A neutral N interstitial in YTi2Al4 (I4/mmm) (28-atom cell, from the pure elements) was studied in DFT-LDA (remark: doubtful: it includes the strain energy of another functional's geometry), where its E_form equals -2.76 eV.
Within r2SCAN+D3(BJ), ZrTaCSn(10-10) surface (P-3m1) (11.4 Å thick film) is found to have a workfunction of 3.68 eV.
A neutral Rh antisite on the Zn site (Rh_{Zn}) in Zn4RhSc (F-43m) (24-site supercell) was studied in DFT-LDA, where its computed max. energy gap near E_F equals 0.446 eV and its computed energy separation between the highest filled and lowest empty states equals 0.000 eV.
Within MVS, the (100) surface of Sr2InAs2 (Cmc21) (4.3 Å film) is found to have a density of electronic states g(E) within roughly 0.2 eV on either side of the Fermi level of 0.939 states/eV per atom.
A sheet of SnPtS2Se2 (Cm) (1 layer) was studied in TASK (remark: doubtful), where its valence band maximum below the vacuum level equals 5.69 eV.
CeBaI4 (C2/c) was studied in GGA-PBEsol, where its largest local magnetic moment (spin contribution) equals 1.079 μB, its density of electronic states g(E) within roughly 0.4 eV on either side of the Fermi level equals 1.235 states/eV per atom and its spin polarisation in the vicinity of the Fermi level equals 83.13 %.
Within r2SCAN meta-GGA, a neutral Cu vacancy in InAuCuBi (P3m1) (36-atom cell) is found to have a mean radial shift ⟨Δr⟩ of the defect's first neighbours (negative if inward) of -0.058 angstrom and a maximum change in position of a host atom of 0.136 angstrom.
Sn substituting for In (site 4 of 4) in In6NP5 (Pmm2) (1 in 12) was studied in GGA-PBEsol (remark: doubtful), where its energy of substitution equals 0.54 eV.
Within GGA-PBEsol, potassium hexafluorophosphate(11-20) surface (R-3) (14.6 Å thick film) is found to have a valence band maximum below the vacuum level of 9.18 eV.
Within rev-vdW-DF2, Al9Hf2Sc (P4/mmm) is found to have a density of electronic states g(E) within roughly 0.4 eV on either side of the Fermi level of 0.364 states/eV per atom.
Within r2SCAN meta-GGA, the (1 1 0) surface of gadolinium chromate(V) (I41/amd) (7.6 Å thick film) is found to have a net spin moment of 1.33 μ_B/atom.
Within r2SCAN+SOC, AgSc3Mg4(1 1 0) surface (P4/mmm) (9.8 Å thick film) is found to have a workfunction of 3.82 eV.
A neutral missing Bi atom (v_{Bi}) in Bi2CdK4 (R-3m) (28-site supercell) was studied in DFT-LDA (remark: doubtful), where its net magnetic moment of the simulation cell (spin only) equals 0.000 μB and its largest local magnetic moment (spin contribution) equals 0.000 μB.
ordered IrIn0.2Al0.8(1 1 0) surface (P4/mmm) (8.4 Å thick film) was studied in optPBE-vdW (remark: doubtful: it includes the strain energy of another functional's geometry), where its surface energy σ equals 1.87 J m-2.
A neutral missing In atom (v_{In}) (site 3 of 7) in ordered In0.875Ga0.125P0.125As0.875 (P1) (32-site supercell) was studied in r2SCAN+rVV10 (remark: doubtful), where its net magnetic moment of the simulation cell (spin only) equals 0.905 μB.
Cd3Hg2S5 (Imm2) was studied in PET-OMat-S (machine-learned potential), where its formation energy per atom equals -0.44 eV/atom.
Within GGA-PBEsol, a Se-for-S substitution (Se_{S}) (next to 1 Ag, 1 Sc and 2 Sn) in SnAgScS4 (Imma) (on 1 of 16 sublattice sites) is found to have a computed energy separation between the highest filled and lowest empty states of 0.066 eV.
Within LDA (VWN), USiSe (I4/mmm) is found to have a density of electronic states g(E) within roughly 0.4 eV on either side of the Fermi level of 1.762 states/eV per atom, a spin polarisation in the vicinity of the Fermi level of 52.94 % and a largest local magnetic moment (spin contribution) of 1.364 μB.
An isolated sheet of Ta2Se (P4/nmm) (2-layer-thick film) was studied in r2SCAN+D3(BJ), where its density of electronic states g(E) within roughly 0.2 eV on either side of the Fermi level equals 0.631 states/eV per atom.
MoTaS3Se (P3m1) was studied in r2SCAN-L, where its density of electronic states g(E) within roughly 0.4 eV on either side of the Fermi level equals 0.356 states/eV per atom.
hexagonal tantalum diboride(10-11) surface (12.4 Å thick film) was studied in r2SCAN meta-GGA, where its density of electronic states g(E) within roughly 0.2 eV on either side of the Fermi level equals 0.216 states/eV per atom.
A Bi-for-Nb substitution (Bi_{Nb}) (site 2 of 2) in niobium(IV) selenide (P63/mmc) (on 1 of 12 sublattice sites) was studied in r2SCAN+D3(BJ), where its density of electronic states g(E) within roughly 0.4 eV on either side of the Fermi level equals 0.551 states/eV per atom.
Within GGA-PBEsol, Bi2AuCa(1 0 0) surface (I4/mmm) (11.7 Å thick film) is found to have a surface energy σ of 0.59 J m-2.
The (11-20) surface of Ti2WMoC4 (R3m) (4.6 Å film) was studied in r2SCAN+rVV10+SOC (remark: doubtful: it includes the strain energy of another functional's geometry), where its surface energy σ equals 3.50 J m-2.
cobalt phosphosulphide (Pmn21) was studied in PBEsol+DMFT, where its maximum long-time d-shell magnetic moment in the paramagnetic phase equals 0.024 μB and its largest unscreened (instantaneous) d-shell local moment equals 1.285 μB.
Within r2SCAN+SOC, a Bi-for-Si substitution (Bi_{Si}) in PtSi2 (Pnnm) (on 1 of 16 sublattice sites) (remark: doubtful: it includes the strain energy of another functional's geometry) is found to have an energy of substitution of 1.10 eV.
Within HSE06 hybrid DFT, a P-for-Ge substitution (P_{Ge}) (site 4 of 5) in SnGe5 (P63mc) (on 1 of 40 sublattice sites) (remark: doubtful) is found to have a net magnetic moment of the simulation cell (spin only) of 0.500 μB and a largest local magnetic moment (spin contribution) of 0.028 μB.
Within GGA-PBEsol, Ni4Pt5 (I4/mmm) is found to have an isotropic aggregate V_S of 2.323 km/s and a Debye temperature from elastic constants of 328.9 K.
Neutral Ar in an interstitial position (Ar_{i}) in Sn2AgTeSe3 (R-3m) (28-site supercell) was studied in optB88-vdW (remark: doubtful: a reported test of magnetic order or of stability may not show what is said of it), where its density of electronic states g(E) within roughly 0.4 eV on either side of the Fermi level equals 0.308 states/eV per atom.
CuZn15Zr16 (Fm-3m) was studied in r2SCAN meta-GGA, where its lattice parameter a equals 13.28 angstrom.
Within GGA-PBEsol, Sn3HfO8 (P2) is found to have an average electron effective mass of 0.27 m_e.
Within HSE06 hybrid DFT, a Ba-for-Ca substitution (Ba_{Ca}) in NiCaAsN (P4/nmm) (on 1 of 8 sublattice sites) is found to have an energy of substitution of 0.88 eV.